DFT results

When the reaction Cu(CH3N(CH2)CH2CH(CH3)O)* → Cu* + CH3N(CH2)CH2CH(CH3)O* on Al/Cu-terminated θ-CuAl2(101) is calculated with RPBE//rev-vdW-DF2 (remark: the surface itself rearranges; an earlier saddle may be higher), the activation barrier from the adsorbed reactant is 0.63 eV.
We ran optB88-vdW//rev-vdW-DF2 on the loss of one H atom from adsorbed SiHF₂ to the Si/Ti-terminated Ti₅Si₃(0001) surface, leaving SiF₂* and H* (remark: the same calculation in rev-vdW-DF2 missed its lab check; the program warned about an electronic state) and found that its activation barrier from the adsorbed reactant is 0.34 eV.
When the reaction AlH(CH₃)₂* → Al(CH₃)₂* + H* on Al/Ni-terminated NiAl(110) precovered with 2.4 (Cp) per nm² (1.64 nm² of surface per periodic cell) is calculated with r2SCAN+rVV10//rev-vdW-DF2 (remark: the same calculation in rev-vdW-DF2 missed its lab check on clean surfaces' barriers; the layer rearranges into a higher form than its reference, and a lower one may exist; the search may have missed a lower arrangement of the layer), the activation barrier from the adsorbed reactant is 0.11 eV and the reverse activation barrier from the separately adsorbed products is 0.31 eV.
When the reaction Si2H6* → 2 SiH3* on Si-terminated NiSi2(111) precovered with 15.6 Ni per nm² (1.15 nm² cell) is calculated with rev-vdW-DF2 (remark: this method missed its lab check on clean surfaces' barriers; the surface itself rearranges; an adsorbate has partly split), the activation barrier from the adsorbed reactant is 0.41 eV.
When the decomposition step of surface-bound cyclic CCCH₂CH₂CCHCH₂CH₂ to cyclic CCCH₂CH₂CCCH₂CH₂ plus adsorbed H on Ir(100) is calculated with optB88-vdW//rev-vdW-DF2 (remark: the same calculation in rev-vdW-DF2 missed its lab check), the activation barrier from the adsorbed reactant is 0.18 eV.
When the reaction NiCp(NO)* → Ni(Cp)* + NO* on Ni-terminated δ-Ni2Si(100) (axes b < a < c) precovered with 5.7 CH3 per nm² (1.05 nm² cell) is calculated with optB88-vdW//rev-vdW-DF2 (remark: the same calculation in rev-vdW-DF2 missed its lab check on clean surfaces' barriers; the layer rearranges into a higher form than its reference, and a lower one may exist; DFT didn't follow the whole path), the activation barrier from the adsorbed reactant is 0.78 eV and the energy of the transition state relative to the gas-phase reactant is -0.95 eV.
We ran optB88-vdW//rev-vdW-DF2 on CF* → C* + F* on Rh(100) (remark: the same calculation in rev-vdW-DF2 missed its lab check) and found that its activation barrier from the adsorbed reactant is 0.96 eV.
When the surface reaction SiH₂Cl₂* → SiHCl₂* + H* over PtSi(011), Si-terminated, axes b < a < c, with a preadsorbed Cl density of 6.3 per nm² (1.58 nm² of surface per periodic cell) is calculated with r2SCAN+rVV10//rev-vdW-DF2 (remark: the same calculation in rev-vdW-DF2 missed its lab check on clean surfaces' barriers; the surface itself rearranges), the activation barrier from the adsorbed reactant is 0.97 eV, the reverse activation barrier from the separately adsorbed products is 0.95 eV and the energy of the transition state relative to the gas-phase reactant is 0.66 eV.
We ran rev-vdW-DF2 on the reaction RuCp2* → Ru(cyclo[CCHCHCHCH])(Cp)* + H* on Ru(10-15) precovered with 8.9 CO per nm² (1.69 nm² of surface per periodic cell) (remark: this method missed its lab check on clean surfaces' barriers; an adsorbate's ring lies on the surface, and has nearly left its metal) and found that its activation barrier from the adsorbed reactant is 1.07 eV.
We ran r2SCAN+rVV10//rev-vdW-DF2 on the reaction SiH2I2* → SiH2I* + I* on Ni/Si-terminated NiSi(111) precovered with 1.9 dmap per nm² (1.54 nm² cell, dmap: 1-dimethylamino-2-propoxide) (remark: the same calculation in rev-vdW-DF2 missed its lab check on clean surfaces' barriers; the layer has a lower arrangement that the search missed) and found that its activation barrier from the adsorbed reactant is 0.27 eV, its reverse activation barrier from the separately adsorbed products is 1.71 eV and its energy of the transition state relative to the gas-phase reactant is -0.75 eV.
We ran optB88-vdW//rev-vdW-DF2 on the reaction Al(CH3)2Cl* → Al(CH3)Cl* + CH3* on Al/Sc-terminated Al3Sc(111) precovered with 2.5 (MeCp) per nm² (2.03 nm² of surface per periodic cell) (remark: the same calculation in rev-vdW-DF2 missed its lab check on clean surfaces' barriers; the surface itself rearranges; the layer rearranges into a higher form than its reference, and a lower one may exist; may include a further rebuilding of the surface) and found that its activation barrier from the adsorbed reactant is 0.62 eV.
We ran r2SCAN+rVV10//rev-vdW-DF2 on the surface reaction SiH₂Cl₂* → SiH₂Cl* + Cl* over CoSi(100) (Co/Si termination) at an acac coverage of 2.6 per nm² (1.56 nm² cell, acac: acetylacetonate) (remark: the same calculation in rev-vdW-DF2 missed its lab check on clean surfaces' barriers; it may split as it lands; the barrier may be too low, as DFT didn't follow the whole path; the slab's lower magnetic state isn't used) and found that its activation barrier from the adsorbed reactant is 0.79 eV.